First-principles data

| Crystal | Case | Method | Remark | Core-electron binding energy shift ΔCEBE of In 3d from the In mean in the defect-free film [eV] |
|---|---|---|---|---|
| amorphous indium gallium zinc oxide with an atomic ratio of In:Ga:Zn = 4:1:1 | In atom (with a share of the trapped electrons; neighbours O at 2.14, 2.18, 2.19, 2.19 and 2.38 Å; nearest metal In at 2.79 Å; 2.05 Å from the defect) at an O vacancy (charge 0; the missing O was bonded to 4 In; nearest metals In at 2.0 Å, In at 2.1 Å, In at 2.5 Å, In at 2.7 Å and Ga at 3.4 Å) | HSE06 ΔSCF on r2SCAN geometries | not checked against measurements; a learned potential made the glass | -0.26 |